Computed values

Within r2SCAN + spin-orbit coupling, α-NaVO3 (space group C2/c) is found to have a valence spin splitting of 0.00 meV, a valence spin splitting coefficient α of 0.00 eV Å, a conduction spin splitting of 0.00 meV and a conduction spin splitting coefficient α of 0.00 eV Å.